Compound  Case  Method  Remark  s-orbital spin population in the atom's PAW sphere [electrons]  on-site p spin magnetisation within the PAW radius [electrons]
low-density non-crystalline InGaZnO4 (mass density 4.75 g/cm³)  O atom (neighbours Ga at 1.85 Å (which has 3 O), Ga at 1.88 Å (4 O), In at 2.27 Å (5 O); 2.92 Å from the defect) at an O vacancy (charge +1; the missing O was bonded to 2 Ga and 1 Zn; nearest metals Ga at 1.7 Å, Ga at 1.9 Å, Zn at 2.3 Å, Ga at 3.6 Å and In at 3.8 Å)  HSE06 on r2SCAN geometries  a learned potential made the glass; this form is never the stable one in HSE06  0.006  0.049